Computed values

- Cs2RbBiF6 in Fm-3m: SCAN hole mass (harmonic mean over directions) 1.323 m_e
- ordered Sn0.5Ge0.25Si0.25 in Pmm2, -1% biaxial strain in the (001) plane: PET-OMat-S (machine-learned potential) energy relative to the unstrained cell 1.421 meV/atom, mean in-plane stress, positive in tension -0.783 GPa
- Mn2BiVO6 in Cmcm: PBE+U largest spin moment on one atom 4.580 μB
- ordered Hf0.25Zr0.75Se2 in R-3m: LDA (remark: doubtful: it includes the strain energy of another functional's geometry) energy of formation -1.05 eV/atom